First-principles data

Task: estimate the DFT-r2SCAN result for PdHfF6 (R-3).
Answer: energy separation to the next valence band of the same spin 0.01 eV